Simulation summary

At the r²SCAN on HSE06 geometries level, a C substitutional on B (CB) in c-boron nitride (charge 0, spin 1/2, about C3v symmetry, nucleus: B with 4 N at 1.55 to 1.56 Å, 2.35 Å from the atom with the most spin, mean of 3 alike) (remark: this charge is never the stable one) shows a ¹¹B quadrupolar coupling constant CQ of 0.25 MHz and a ∫(ρ↑ − ρ↓) dV over the atom's Voronoi cell of 0.019 electrons.